Calculated properties

Compound	Symmetry	Functional	Remark	Top optical phonon [cm-1]	observed
SnTa3(PO4)6	R3	PBEsol+U	without LO-TO splitting	1218	-
NiO8P2Sn	P21/m	r2SCAN+U	without LO-TO splitting	1256	-
Ag(NH3)Br	P21/m	r2SCAN+rVV10	without LO-TO splitting	3488	-
AsEuNaS4	Ama2	PBEsol+U	without LO-TO splitting	414	-
SiP2O7	P63/m	DFT (r2SCAN)	without LO-TO splitting	1289	SiP2O7 (cubic, Pa-3): highest zone-centre phonon = 1234 cm⁻¹ (polycrystal, Ag mode, Raman spectroscopy)
BiO2Sm2	I4/mmm	DFT (r2SCAN)	has imaginary modes; without LO-TO splitting	515	-
BaF4Ni	Cmc21	r2SCAN+U	without LO-TO splitting	503	-
AuIn5Te8	C2	r2SCAN+rVV10	without LO-TO splitting	179	-
SrFeIrO6	P312	r2SCAN+U	without LO-TO splitting	707	-
BaBi2Sr2	P-3m1	r2SCAN+rVV10	without LO-TO splitting	124	-
double perovskite Ba2InO6Ta	-	DFT (r2SCAN)	without LO-TO splitting	817	-
GaSiY	Imma	DFT (r2SCAN)	without LO-TO splitting	429	-
CdHg2Se2Te	Cmc21	r2SCAN+rVV10	without LO-TO splitting	187	-
Ni4O8Sr	R-3m	r2SCAN+U	without LO-TO splitting	653	-
ordered In2Sn0.5Ge0.5S4	R3m	r2SCAN+rVV10	has imaginary modes; without LO-TO splitting	307	-
Ca3Ir4Si4	I-43m	DFT (r2SCAN)	without LO-TO splitting	466	-
C14H8Ag2N8	P-1	r2SCAN+rVV10	without LO-TO splitting	3215	-
BeCN2	Cm	r2SCAN+rVV10	without LO-TO splitting	1620	-
Mn2O8P2Sr	P-1	r2SCAN+U	without LO-TO splitting	1180	-
CoMn2S8Ti2	C2/m	DFT (r2SCAN)	without LO-TO splitting	362	-
CsMnO4	Pnma	DFT (r2SCAN)	without LO-TO splitting	1018	-
O6SbScSr2	C2/m	DFT (r2SCAN)	without LO-TO splitting	784	-
O4TaV	C2/m	r2SCAN+U	without LO-TO splitting	875	-
Ag4F10Hf	I4/m	DFT (r2SCAN)	has imaginary modes; without LO-TO splitting	526	-